First-principles data

[HSE06 on r²SCAN geometries] InGaZnO4 (amorphous, quench rate = 270 K/ps), O atom (bonded to 1 Ga and 3 Zn; 3.16 Å from the defect) at interstitial H (charge -1; as a hydroxyl; nearest metals Zn at 2.4 Å, Zn at 2.5 Å, In at 2.7 Å, In at 2.8 Å and Ga at 3.2 Å) (remark: such values missed their lab check; a learned potential made the glass; metals trap two of the electrons, and in HSE06 such forms are almost never as stable as charge +1): oxygen-17 quadrupolar coupling C_Q = 1.94 MHz
[LAK on r²SCAN geometries] amorphous In-Ga-Zn oxide (In:Ga:Zn = 3:1:1), O atom (bonded to 2 In, 1 Ga and 1 Zn; 3.76 Å from the defect) at interstitial H (charge +1; as a hydroxyl; nearest metals In at 2.6 Å, Zn at 2.7 Å, In at 2.7 Å, Ga at 2.7 Å and In at 2.8 Å) (remark: such values missed their lab check; a learned potential made the glass): oxygen-17 quadrupolar coupling C_Q = 3.17 MHz
[LAK on r²SCAN geometries] amorphous indium gallium oxide with an atomic In:Ga ratio of 3:1, O atom (bonded to 2 In and 1 Ga; 2.89 Å from the defect) at an O vacancy (charge 0; the missing O was bonded to 1 In and 2 Ga; nearest metals Ga at 1.5 Å, In at 1.9 Å, Ga at 2.4 Å, Ga at 2.7 Å and Ga at 3.5 Å) (remark: such values missed their lab check; a learned potential made the glass): oxygen-17 quadrupolar coupling C_Q = 3.47 MHz
[LAK on r²SCAN geometries] amorphous mixed oxide of indium, gallium and zinc in the atomic proportions 1:1:4, O atom (bonded to 2 In, 1 Ga and 1 Zn; to 1 In, 1 Ga and 2 Zn without the defect; 2.71 Å from the defect) at interstitial H (charge +1; as a hydroxyl; nearest metals Zn at 2.5 Å, In at 2.6 Å, Ga at 2.7 Å, In at 2.8 Å and Zn at 2.9 Å) (remark: such values missed their lab check; a learned potential made the glass): oxygen-17 quadrupolar coupling C_Q = 2.14 MHz